Calculated properties

Formula, Symmetry, Case, Method, Remark, Result, experiment
monoclinic FeCo2Pt4Ni intermetallic, "P2/m, #10", -, PET-OMat-S (machine-learned potential), -, volume 13.3 Å3/atom, -
orthorhombic Pd2Se3 (palladium selenide), "Cmcm, #63", -, HSE06 hybrid DFT, -, calculated band gap 0.97 eV, -
tetragonal Ni6CuAgIn4 intermetallic, "I4/mmm, #139", -, DFT (PBEsol), -, B_0 149 GPa, -
Pu2O2S, P-3m1, -, DFT-LDA, -, net magnetization 2.00 μB per atom, -
tetragonal Ba2Cu2O2S2Zn, "I4/mmm, #139", on the lattice of Sr2Cu2ZnO2S2, HSE06 hybrid DFT, -, calculated lowest direct band-gap energy E_dir 2.623 eV, -
tetragonal CoCuIn intermetallic, "I4mm, #107", at 4 GPa, r2SCAN meta-GGA, -, lattice constant a 3.012 Å; length of lattice vector c 8.915 Å; theoretical density 9.746 g/cc; mean nearest-neighbour (NN) spacing 2.529 Å; shortest Cu–neighbor distance in the first coordination shell 2.475 Å; distance from copper to the furthest atom in its first coordination sphere 3.197 Å, -
orthorhombic SrPdFeAs2 (strontium palladium iron arsenide), "F222, #22", +1.6% uniaxial strain along [001], PET-OMat-S (machine-learned potential), -, volume 20.2 Å3/atom, -
cubic BaSnO3 (barium tin oxide), "Pm-3m, #221", at 12 GPa, DFT (PBEsol), -, Voigt–Reuss–Hill shear modulus 115.9 GPa; modulus of elasticity (Hill average) 292.9 GPa; second-order elastic constant C11 382.9 GPa; second-order elastic constant C12 119.1 GPa; second-order elastic constant C44 106.3 GPa, "BaSnO3 (Pm-3m) at ambient pressure: Young's modulus = 244 GPa (ceramic, 298 K, 95% dense); BaSnO3 (cubic, Pm-3m) at ambient pressure: shear modulus = 99.9 GPa (ceramic, 298 K, about 95% dense)"
PtS, P42/m, -, HSE06 hybrid DFT, -, calculated band gap 1.26 eV, "PtS (P42/mmc): optical gap = 0.8 eV (300 K, direct)"
trigonal KInMo2O8 (potassium indium molybdenum oxide), "P-3m1, #164", -, DFT-LDA, doubtful, reciprocal of the direction-averaged inverse hole effective mass 2.916 m_0, -
tetragonal TaCrIr6 intermetallic, "P4/mmm, #123", -, LDA+SOC, -, net magnetization 0.14 μB per atom, -
tetragonal SrTa2O6 (strontium tantalum oxide), "P4/mmm, #123", +1% biaxial strain in the (001) plane, r2SCAN meta-GGA, -, photon energy at which the absorption coefficient reaches 10 μm⁻¹ 3.834 eV; reflectance R at λ = 589 nm 15.12 %; real part of the complex refractive index at 589 nm 2.272; imaginary part of the refractive index at 589 nm 0.000; real part of the complex refractive index at 193 nm 2.018; imaginary part of the refractive index at 193 nm 1.759, -
monoclinic CGeSi4Sn2, "Pm, #6", at 6 GPa, DFT (PBEsol), -, volume 19.4 Å3/atom, -
trigonal CoPtNiSi6 (cobalt platinum nickel silicide), "P3m1, #156", -, MACE-MPA-0 (machine-learned potential), -, Voigt–Reuss–Hill shear modulus 38.54 GPa; modulus of elasticity (Hill average) 107.1 GPa; second-order elastic constant C11 210.4 GPa; second-order elastic constant C12 126.9 GPa; second-order elastic constant C13 138.1 GPa; second-order elastic constant C33 236.8 GPa, -
HfMo3Cr2N6, P3m1, -, MACE-MPA-0 (machine-learned potential), without LO-TO splitting, highest phonon wavenumber at q = 0 (without LO–TO splitting) 570 cm⁻¹, -
triclinic C16H10HgN4O2, "P-1, #2", at 4.5 GPa, HSE06+D3(BJ), -, calculated lowest direct band-gap energy E_dir 2.189 eV, -